Simulation summary

hafnon (HfSiO4), Ti-for-Hf substitution complexed with an O vacancy, charge +2, atom: Ti with 7 O at 1.86 to 2.33 Å, part of the defect by r2SCAN ΔSCF (remark: such values missed their lab check, which had only other elements; less sure, as charge may have moved towards the hole) → Ti 2p binding energy minus that of titanium substituting for hafnium in charge state 0 0.58 eV, core-hole screening contribution to the Ti 2p binding-energy shift with respect to substitutional Ti_Hf with charge 0 0.05 eV
TiN(111)/o-Hf0.5Zr0.5O2/TiN(111) heterostructure with extra O at an areal density of 5.6 nm⁻², Ti atom (bonded to 3 N at 2.00 to 2.18 Å, 3 O at 2.17 to 2.66 Å and 1 F at 2.41 Å; bonded to the added F; in the electrode's outer plane that the polarization points towards) at interstitial F (1.6 Å into the electrode from the electrode's outer plane that the polarization points towards) in a stack by r2SCAN ΔSCF (remark: atoms' shifts narrowly missed their lab check; one small model of the interface; the oxide has a head-to-head domain wall; includes a wider rearrangement of the stack; atoms move off their sites; the defect has rebonded away from its first site) → Ti 2p core-level shift relative to the same atom in the defect-free structure 0.15 eV
4H-SiC [P63mc], F on C's site next to Ti on Si's site, 4H polytype, charge +3, on the C site with 4 Si at 1.88 to 1.90 Å and the Si site with 4 C at 1.88 to 1.89 Å, atom: Ti with 3 C at 1.96 to 2.00 Å and 1 F at 2.02 Å, part of the defect by HSE06 ΔSCF on r2SCAN geometries (remark: such values missed their lab check, which had only other elements) → Ti 2p binding energy minus that of titanium substituting for silicon in charge state 0 1.91 eV
tetragonal SrTiO3 [I4/mcm], Ir on Ti's site, charge -1, atom: Ti with 6 O at 1.88 to 1.98 Å, 3.9 Å from the defect by HSE06 ΔSCF on r2SCAN geometries (remark: such values missed their lab check, which had only other elements) → Ti 2p core-electron binding energy shift (ΔCEBE) relative to the pristine lattice -0.44 eV
TiN(001)/monoclinic ZrO2(010)/TiN(001) capacitor with excess oxygen (5.5 atoms/nm²), Ti atom (bonded to 1 O at 2.05 Å and 5 N at 2.08 to 2.15 Å; bonded to the added O; 4.2 Å into the electrode from the electrode's other outer plane) at interstitial O (2.4 Å into the electrode from the electrode's outer plane) in a stack by PBEsol ΔSCF on r2SCAN geometries (remark: atoms' shifts narrowly missed their lab check; one small model of the interface; includes a wider rearrangement of the stack; atoms move off their sites) → Ti 2p core-level shift relative to the same atom in the defect-free structure 0.09 eV, Ti 2p ΔBE, initial-state part (with defect minus without, same atom) 0.11 eV, final-state (screening) contribution to the Ti 2p binding energy shift relative to the same atom in the defect-free structure -0.02 eV
periclase (MgO), B-for-Mg substitution complexed with a Ti-for-Mg substitution, charge +3, atom: Ti with 6 O at 1.92 to 2.08 Å, part of the defect by PBEsol ΔSCF on r2SCAN geometries (remark: such values missed their lab check, which had only other elements) → Ti 2p binding energy minus that of titanium substituting for magnesium in charge state +2 0.12 eV
monoclinic ZrO2 [P2_1/c], Hf-for-Zr substitution complexed with a Ti-for-Zr substitution, charge 0, atom: Ti with 7 O at 1.88 to 2.34 Å, part of the defect by r2SCAN ΔSCF (remark: such values missed their lab check, which had only other elements) → Ti 2p binding energy minus that of titanium substituting for zirconium in charge state 0 0.00 eV, initial-state component of the Ti 2p XPS chemical shift, referenced to titanium substituting for zirconium in the 0 charge state 0.00 eV, core-hole screening contribution to the Ti 2p binding-energy shift with respect to substitutional Ti_Zr with charge 0 0.00 eV
rutile TiO2 [P42/mnm], Tc on Ti's site, charge +3, atom: Ti with 6 O at 1.83 to 2.14 Å, 3.6 Å from the defect by r2SCAN ΔSCF (remark: such values missed their lab check, which had only other elements) → Ti 2p core-electron binding energy shift (ΔCEBE) relative to the pristine lattice -0.12 eV, initial-state component of the titanium 2p XPS chemical shift, referenced to the defect-free host -0.18 eV, final-state relaxation contribution to the Ti 2p BE shift from the perfect-lattice value 0.06 eV